Simulation summary

We ran r2SCAN on HSE06 geometries on the (Zr_Hf + Sr_Hf) complex in monoclinic hafnium oxide (charge -1, spin 1/2, about C1 symmetry, nucleus: Hf with 7 O at 2.03 to 2.28 Å, 3.89 Å from the atom with the most spin) (remark: the isotropic part lacks core polarization) and found that its Hf-177 isotropic HFCC is 5.30 MHz and its ¹⁷⁷Hf dipolar HFC A_dip (A∥ = A_iso + 2A_dip) is 3.50 MHz.